formula, symmetry, method, remark, enthalpy of mixing ΔH_mix from the C2/m end members BaSr₄O₅ and BaCa₄O₅ [meV per atom]
BaSrCa₃O₅, "Cm, #8", HSE06, doubtful: it includes the strain energy of another functional's geometry, 11.11